ωB97M-V/SMD//B3LYP-D4 with 12 explicit outer waters and a learned potential's vibrations run on aqueous conversion of [Ir(C6H5N3)(OH)(H2O)4]²⁺ (octahedral, singlet, ligand bound by 1 ring N, protonated at ring N) to [Ir(C6H4N3)(H2O)5]²⁺ (octahedral, singlet, ligand bound by 1 ring N), balanced by liquid water; ligand, in any protonation state: benzotriazole (remark: not checked against measurements; unsure by about 10 kJ/mol) finished: standard Gibbs energy change at 25 °C = 9.0 kJ/mol
DD-PBE0 on HSE06 geometries run on wurtzite AlN, complex formed by a zinc atom occupying an aluminum lattice site and a nitrogen vacancy (Zn_Al–V_N), charge -1, spin 1/2, about Cs symmetry, nucleus: Al with 3 N at 1.90 to 1.94 Å, 3.11 Å from the atom with the most spin, mean of 2 alike finished: quadrupole coupling eQVzz/h of ²⁷Al = 6.44 MHz, net spin on the atom (in its Voronoi cell) = 0.168 electrons
optB88-vdW//rev-vdW-DF2 run on the reaction Co(CO)4* → Co(CO)3* + CO* on Co/Si-terminated CoSi(100) precovered with 2.6 N(CH3)2 per nm², 1.17 nm² cell (remark: the same calculation in rev-vdW-DF2 missed its lab check on clean surfaces' barriers; an adsorbed state may be short-lived; it may split as it lands; the barrier may be too high, as the path starts above the reactants' lowest state; the saddle is mainly another motion than the bond's breaking) finished: activation barrier from the adsorbed reactant = 0.56 eV
TASK run on interstitial Si near the interface of HfO2/SiO2 on Si(001), 2.6 Å into the amorphous SiO2 from interface 1, the upper (001) face of Si against SiO2, bonded to 2 O at charge +2, bonded to 1 O + 2 Si at charge -2 (remark: one site in one model; includes a wider rearrangement of the stack; the defect moves or rebonds away from this site; the same calculation in HSE06 missed its lab check) finished: effective correlation energy U (charge 0) = 2.47 eV